AgSnCl3 (space group R-3)
functional: r2SCAN
formation energy per atom: -0.90 eV/atom

LaCo₅P₃ (space group No. 63), Cl replacing P (6-fold site), substituted fraction x = 1/12
functional: BLYP
remark: doubtful: it includes the strain energy of another functional's geometry
energy of substitution: 2.87 eV

Si₄C (space group No. 141), (110) surface, 9.9 Å thin film
functional: MACE-MPA-0 (machine-learned potential)
surface energy per unit area: 1.10 J m-2

MgHg₄Te₅ (space group No. 8), Sb replacing Te (site 5 of 5), substituted fraction x = 1/15
functional: PBEsol
remark: doubtful
energy of substitution: 1.09 eV

Sr₄CaTe₅ (space group No. 139)
functional: EV93
calculated widest DOS gap near the Fermi level EF: 2.119 eV
calculated energy of the lowest unoccupied state relative to the highest occupied state: 2.119 eV

WSi (space group No. 129), (001) surface, 11.2 Å thin film
functional: mBEEF
remark: doubtful: it includes the strain energy of another functional's geometry
surface energy per unit area: 4.24 J m-2

Zr₅Pb₃As (space group No. 193), Zn replacing As, substituted fraction x = 1/4
functional: r2SCAN
a-axis length: 8.765 Å
cell length c: 6.004 Å
mean dopant–neighbour distance over the 8 closest atoms: 2.761 Å
relative change in volume per atom: -0.321 %

PtTeSe₄ (space group No. 12), nanosheet, 1-layer
functional: SevenNet-l3i5 (machine-learned potential)
remark: doubtful: it includes the strain energy of another functional's geometry
formation energy per atom: -0.18 eV/atom

TaWGe (space group P31m), Nb substituting for Ta, 1 in 9
functional: HSE06
mean density of states in a window of roughly ±0.4 eV centred on EF: 0.288 states/eV per atom

Mg14InSn (space group P4/mmm), neutral Mg interstitial, 32-atom cell
functional: AM05
mean density of states in a window of roughly ±0.4 eV centred on EF: 0.407 states/eV per atom

Ti₂NbB₄ (space group No. 71)
functional: HSE06
remark: doubtful: it includes the strain energy of another functional's geometry
formation energy per atom: -1.00 eV/atom

Mg₂Cd₄SeTe₅ (space group No. 25), neutral Cd vacancy (site 3 of 4), supercell size: 24 atoms
functional: r²SCAN+D3(BJ)
remark: doubtful: the moment doesn't fit the electron count, so bands are partly filled on this k-mesh
total magnetization of the cell: 1.216 μB
largest local magnetic moment (spin contribution): 0.276 μB

CsRbNaAs (space group P63mc)
functional: MACE-MPA-0 (machine-learned potential)
polycrystalline transverse sound velocity: 1.276 km/s
elastic Debye temperature θD: 122.9 K

Y₄InSnC₂ (space group No. 187), (112̄0) surface, 7.1 Å thin film
functional: PBEsol
surface energy per unit area: 1.12 J m-2

LaRhIn (space group No. 157), neutral La-on-In antisite defect, 27-atom supercell, referenced to the pure elements
functional: r2SCAN
E_f: 0.46 eV

YVO3 (space group Pnma), (100) surface, 5.6 Å film
functional: PET-OMat-S (machine-learned potential)
surface energy per unit area: 1.31 J m-2

SrPdNiGa5 (space group Imm2), (010) surface, 7.1 Å film
functional: HSE06
calculated E_gap: 0.00 eV

pyroxene-type BiGaO₃, (001) surface, 14.9 Å thin film
functional: HSE06
ionization potential (IP): 5.42 eV

Cs₂AgPbCl₆ (space group No. 87), neutral Pb vacancy, 40-atom supercell, referenced to the pure elements
functional: PBEsol
remark: doubtful
E_f: 3.40 eV

Hf₂Sn₂S₃Se₅ (space group No. 156), neutral Hf vacancy (next to 6 Se), supercell size: 36 atoms
functional: MVS
remark: doubtful: the moment doesn't fit the electron count, so bands are partly filled on this k-mesh
total magnetization of the cell: 3.75 μB
largest local magnetic moment (spin contribution): 0.402 μB

Fe₅CoNi₄, (110)-oriented film, thickness ≈ 8 Å, indexed as {310} in the underlying tetragonal cell, Pt substituted for the outermost Fe
functional: rev-vdW-DF2
net magnetic moment μ: 1.55 μ_B/atom

delafossite AgInO2 (space group R-3m), Rh substituting for In, 1 in 7
functional: LDA
remark: doubtful: it includes the strain energy of another functional's geometry
energy of substitution: 1.97 eV

ScVAu₄ (space group No. 123), neutral vanadium vacancy, 24-atom supercell, referenced to the pure elements
functional: r2SCAN
E_f: 1.24 eV

Zr₂CuZn₆ (space group No. 164)
functional: PET-OMAD-S (machine-learned potential)
formation energy per atom: -0.24 eV/atom